HISS gives a near-interfacial V_Si center in a Si2N2O-on-Si(001) stack (Si side of interface 2, 3.5 Å in, site bound to 4 Si) (remark: one site in one model; shallow levels aren't counted; a nearby site is lower; a lower state of another sort isn't counted; includes a wider rearrangement of the stack; the carrier is trapped on other atoms nearby; its rebonding leaves an atom further out short of a bond) a preferred charge state for a Fermi level at the Si valence-band edge of 1 e and a most stable charge state for a Fermi level at the Si conduction-band edge of -2 e.
r2SCAN meta-GGA predicts that V_Al near the Si3N4/Al0.25Ga0.75N interface on the polar faces of Al0.25Ga0.75N (Al0.25Ga0.75N side of interface 1 (metal face (0001), against Si3N4), 5.8 Å deep, coordinated by 4 N) (remark: one site in one model; the same calculation in HSE06 missed its lab check) has an effective correlation energy U_eff at charge state -1 of 0.36 eV and an effective correlation energy U_eff at charge state -2 of 0.40 eV.
rev-vdW-DF2 gives the reaction Ir(CH2CHCHCH2)(Cp)* → Ir(CH2CHCHCH2)* + (Cp)* on Ir(111) precovered with 7.4 O per nm² (surface cell area 1.61 nm²) (remark: this method missed its lab check on clean surfaces' barriers; DFT didn't follow the whole path) a forward activation barrier from the adsorbed reactant of 1.23 eV.
PBEsol on r²SCAN geometries predicts that vacancy-mediated migration of beryllium in cubic aluminum (Al) (No. 225) (replacing aluminum, with an aluminum-site vacancy as its partner) (remark: not checked against measurements) has a migration barrier in all three dimensions of 0.52 eV, an energy of the highest solute–vacancy exchange transition state above the lowest-energy solute–vacancy pair of 0.52 eV and an Eb(solute–vacancy), with Eb > 0 for attraction of -0.02 eV.
harmonic transition-state theory on rev-vdW-DF2 gives the reaction Cu(P(CH3)3)(acac)* → Cu(P(CH3)3)* + acac* on Al-terminated θ-CuAl2(001) precovered with 10.9 Al per nm² (1.83 nm² cell, acac: acetylacetonate) (remark: this method missed its lab check on clean surfaces' barriers; the surface itself rearranges; the layer rearranges into a higher form than its reference, and a lower one may exist; the saddle has no imaginary mode on a rigid slab; an earlier saddle may be higher) a log₁₀(k_−1/s⁻¹), reverse step, per site with θ = 1 for each reacting adsorbate, T = 300 °C of 0.2.
PBEsol on HSE06 geometries gives a pair made of a sulfur atom occupying an oxygen lattice site and a germanium atom occupying a silicon lattice site in α-quartz silicon dioxide (No. 154) (charge -1, spin 1/2, about C1 symmetry, nucleus: Ge with 3 O at 1.81 to 1.84 Å and 1 S at 2.39 Å, part of the defect and with the most spin) (remark: a lower, rearranged state exists; the isotropic part lacks core polarization) a ⁷³Ge Fermi contact hyperfine interaction of -684 MHz and an anisotropic ⁷³Ge hyperfine coupling constant b (A∥ = a + 2b) of -9.04 MHz.
r²SCAN with half a core hole gives an O atom (of a hydroxyl; neighbours Ga at 1.85 Å (which has 4 O), Zn at 2.01 Å (5 O); H at 0.966 Å; 0.97 Å from the defect) at interstitial H (charge +1; as a hydroxyl; nearest metals Ga at 2.5 Å, Zn at 2.6 Å, Ga at 2.8 Å, Ga at 3.4 Å and Zn at 3.5 Å) in amorphous Ga-Zn mixed oxide with a molar Ga-to-Zn ratio of 5:1 (broadening width 1 eV, energies corrected to reproduce the experimental peak in ZnO) (remark: not checked against measurements; a learned potential made the glass; includes a lasting rearrangement of the glass) an O K-edge absorption cross section at the 1st of 4 peaks of 1.27 Mb, an oxygen K-edge photoabsorption cross section at peak 2 of 4 of 1.08 Mb, an O K-edge XAS peak height (absolute cross section, 3rd of 4 peaks) of 0.69 Mb and a maximum cross-section of the 4th of 4 peaks in the O K-edge absorption spectrum of 0.59 Mb.
DFT (PBEsol) gives a single Nb atom adsorbed at a close-packed step of Mo(110) an adsorption energy difference between the foot of the step and the terrace (step minus terrace, negative if the step is favored) of -0.885 eV.
r2SCAN meta-GGA predicts that an O atom (bonded to 3 In and 1 Zn; 3.84 Å from the defect) at interstitial H (charge -1; as a hydroxyl; nearest metals In at 2.6 Å, In at 2.7 Å, In at 2.7 Å, In at 2.7 Å and In at 2.7 Å) in non-crystalline In–Ga–Zn oxide with [In]:[Ga]:[Zn] = 4:1:1 (remark: such values missed their lab check; a learned potential made the glass; the structure isn't a minimum in HSE06; it may ionize in a larger cell; metals trap two of the electrons, and in HSE06 such forms are almost never as stable as charge +1) has an oxygen-17 quadrupolar coupling C_Q of -0.72 MHz and an EFG tensor asymmetry of 0.73.
LAK on r²SCAN geometries predicts that a Zn atom (bonded to 4 O; 3.31 Å from the defect) at an O vacancy (charge +2; the missing O was bonded to 1 Ga and 2 Zn; nearest metals Zn at 2.3 Å, Zn at 2.6 Å, Ga at 2.9 Å, Zn at 3.1 Å and Zn at 3.1 Å) in amorphous Ga-Zn mixed oxide with a molar Ga-to-Zn ratio of 1:2 (remark: such values missed their lab check; a learned potential made the glass) has a nuclear quadrupole coupling constant C_Q of ⁶⁷Zn of 19.5 MHz.
r2SCAN meta-GGA gives Re diffusion along the (11-21)[1-100] symmetric tilt grain boundary in hcp Ru (remark: this method missed its lab check) an excess energy of Re on a substitutional site over the most favorable Re configuration there of 0.00 eV and a substitutional rhenium–ruthenium vacancy pair energy relative to the most stable rhenium state there of 1.85 eV.
transition-state theory on RPBE predicts that a single W atom adsorbed on Pt(111) at a biaxial strain of −3% (remark: not checked against measurements; the prefactor is assumed, and may be tenfold off) has a rate constant k_hop(25 °C) per path, easiest direction of 1.3e+10 s⁻¹, a rate constant k_hop(100 °C) per path, easiest direction of 5.7e+10 s⁻¹ and a rate constant k_hop(250 °C) per path, easiest direction of 3.3e+11 s⁻¹.
RPBE//r²SCAN+rVV10 predicts that the reaction Cu* + 2 Cl* + PEt3(g) → Cu vacancy + CuCl2(PEt3)(g) at a top Cu atom (originally bonded to 4 Cl) on (001)-oriented CuCl2 surface (1.67 nm² surface cell) (remark: not checked against measurements; a lower magnetic state may exist; its electronic state is in doubt) has a ΔE_overall per atom removed of -0.16 eV.
r2SCAN meta-GGA predicts that a substrate-free layer, 0.74 nm thick, parallel to the (010) plane of orthorhombic dinickel silicide (Ni2Si) (No. 62) (thickness of 4 atomic planes) (remark: not checked against measurements) has an energy ΔE above the bulk crystalline phase (T = 0 K) of 0.393 eV atom⁻¹ and an effective surface energy γ_eff at 0 K (excess energy per nominal area) of 2.19 J m⁻².
RPBE on r²SCAN geometries predicts that a potassium atom occupying an osmium lattice site in cubic OsAl (No. 221) (remark: not checked against measurements) has a dissolution energy of K with elemental bulk K and Os as reference states of 5.46 eV.
PBEsol ΔSCF on r²SCAN+rVV10 geometries gives a Cl atom (bonded to Hf, and to Pd of the surface; one of 3 alike) of intact adsorbed HfCl4 on pristine Pd(111) (at a coverage of 0.95/nm²) (remark: not checked against measurements) a Cl 2p3/2 binding energy shift relative to Cl bonded to Hf in gas-phase HfCl4 (work function of the adsorbate-free surface added) of -2.44 eV.